Simulation summary

CsK2PrSb2O6 [P-3m1] | r²SCAN+rVV10 | modulus of rigidity (G): 21.5 GPa | E-modulus: 54.2 GPa
CuAlGeS4 [I-4] | r2SCAN | modulus of rigidity (G): 30 GPa | E-modulus: 76 GPa
Mn5Co6Ge [Immm] | r2SCAN | modulus of rigidity (G): 122 GPa | E-modulus: 305 GPa
MnCo2Al4 [R-3m] | r2SCAN | modulus of rigidity (G): 92 GPa | E-modulus: 227 GPa
kagome Fe3Sn2 | r2SCAN | modulus of rigidity (G): 42 GPa | E-modulus: 108 GPa
skutterudite CeRu4P12 | r2SCAN | modulus of rigidity (G): 119 GPa | E-modulus: 292 GPa
HfZr2Ni [Cmcm] | r2SCAN | modulus of rigidity (G): 39 GPa | E-modulus: 104 GPa
RuC4O4F6 [P-1] | r²SCAN+rVV10 | modulus of rigidity (G): 8 GPa | E-modulus: 21 GPa
ZnIn2SnSb4 [I-42m] | r²SCAN+rVV10 | modulus of rigidity (G): 24.4 GPa | E-modulus: 63 GPa
Sr3AsP2 [P-62m] | r2SCAN | modulus of rigidity (G): 27 GPa | E-modulus: 68 GPa
Nb3MoRu [I4mm] | r²SCAN+rVV10 | modulus of rigidity (G): 88.2 GPa | E-modulus: 235 GPa
Ta3AlC [Cmcm] | r2SCAN | modulus of rigidity (G): 110 GPa | E-modulus: 284 GPa